Compound	Space group	Case	Functional	Remark	Result
Al<sub>8</sub>SbAs<sub>7</sub>	F-43m, no. 216	Mg<sub>i</sub>, atomically ordered alloy	r²SCAN with HSE06 band edges	a lower state may be missing; a further charge may be stable	highest stable charge state 2 e
Ga3AlP4	P-43m	interstitial Co, an ordered alloy	HSE	a lower state may be missing; this method missed its lab check	highest stable charge state 1 e; lower limit of the stable charge states 0.00 e